DFT results

## amorphous SiO2 with a surface OH density of 4.1 nm⁻², C atom (in C6H16NSi; bonded to 3 H and C; one of 2 alike) of the adsorbed product of the step O-H* + SiMe3(NEt2) → O-SiMe2(NEt2)* + CH4, coverage 0.69 per nm²
PBEsol ΔSCF on r²SCAN+rVV10 geometries results
remark: its lab check passed, but had no case like this; one small patch, and a learned potential made the glass; the surface is metastable, as it has a lower form; the product may have lower forms
core-level C 1s binding energy (from the vacuum level of the adsorbate-free surface, calibrated to one measured line): 290.01 eV